DFT results

[TASK] Mn2CoZn (F-43m), (110) surface, 8.0 Å film: electronic DOS in a window of about ±0.2 eV centered on the Fermi energy = 0.530 states/eV per atom, near-EF spin polarization = -50.42 %, maximum local spin moment = 4.102 μ_B
[PBEsol] TbAl2Ge2 (P-3m1), (11-20) surface, 8.4 Å film: electronic DOS in a window of about ±0.2 eV centered on the Fermi energy = 1.837 states/eV per atom, near-EF spin polarization = -71.56 %, maximum local spin moment = 5.787 μ_B
[HSE06] Fr2WOCl5 (100) surface (I4mm, No. 107), 3.6 Å thin film: electronic DOS in a window of about ±0.2 eV centered on the Fermi energy = 0.529 states/eV per atom
[LDA] Zr2TiAu (110) surface (P4/mmm, No. 123), 8.8 Å thin film: electronic DOS in a window of about ±0.2 eV centered on the Fermi energy = 1.296 states/eV per atom
[HSE06] CaRhP (I41md): electronic DOS in a window of about ±0.2 eV centered on the Fermi energy = 0.371 states/eV per atom
[r²SCAN] ScZr2Zn5 (I4/mmm), (100) surface, 4.4 Å film: electronic DOS in a window of about ±0.2 eV centered on the Fermi energy = 0.904 states/eV per atom
[r²SCAN] HfNb2VC4 (100) surface (I4/mmm, No. 139), 6.6 Å thin film: electronic DOS in a window of about ±0.2 eV centered on the Fermi energy = 0.383 states/eV per atom
[HSE06] Hf3RhCo2Al3, thin (10-10)-oriented layer, thickness ≈ 12 Å, indices referred to the ordered cell, Nb substituted for the outermost Hf: electronic DOS in a window of about ±0.2 eV centered on the Fermi energy = 0.507 states/eV per atom